Calculated properties

ZnCdCu₁₅B₁₅S₃₂ (No. 1), (11̄0) surface plane | r²SCAN | specific surface energy 0.32 J m⁻²
Tc₂Mo₂C₃ (No. 194), (101̄2) surface plane | r²SCAN | specific surface energy 3.36 J m⁻²
Hf₂CeO₆ (No. 60), (210) surface plane | r²SCAN | specific surface energy 1.34 J m⁻²
Ir₂RaP₂ (No. 154), (101̄2) surface plane | r²SCAN | specific surface energy 1.04 J m⁻²